crystal; space group; case; lab value; functional; result
F3LaLu2O3; Cm, #8; -; -; hybrid DFT (HSE06); E_form -3.92 eV/atom
B3CNb4; Cmcm, #63; -; -; DFT (PBE); atomic volume 11.5 Å^3/atom
B2CeOs3; P6/mmm, #191; -; -; DFT (r2SCAN); "shear modulus of elasticity 133 GPa; modulus of elasticity in tension 343 GPa"
DyPdCd; P-62m; -; -; DFT (PBE); "ρ 9.65 g/cm^3; ΔE vs. competing phases -6 meV atom⁻¹; DOS at the Fermi level 0.76 per eV per atom"
NiIr2; P4/mmm; -; -; DFT (r2SCAN); "ρ 18.73 g/cm^3; cohesive energy of the solid 6.29 eV/atom; DOS at the Fermi level 1.00 per eV per atom"
thiospinel zinc thiochromite; -; element: Cr; -; r2SCAN+U+V (U and V by linear response); r2SCAN+U+V band gap 1.52 eV
Fe4Ni5Ge3; Imm2; -; -; DFT (r2SCAN); bulk modulus K 188 GPa
CsF6Pa; Cmme, #67; -; -; DFT (PBEsol); E_form -3.64 eV/atom
Pd2RuV; P4/mmm, #123; -; -; DFT (r2SCAN); "ρ 10.76 g/cm^3; cohesive energy of the solid 4.99 eV/atom; DOS at the Fermi level 0.92 per eV per atom"
Co4MnSnZr2; I41/amd, #141; -; -; DFT (PBE); E_form -0.28 eV/atom
Rb2PtAs2; Cmcm; -; -; DFT (PBE); E_form -0.49 eV/atom
SrI2 (strontium diiodide); Pnma, #62; -; SrI2 (Pbca): formation enthalpy = -563.1 kJ/mol (298 K); HSE06+D3; E_form -1.93 eV/atom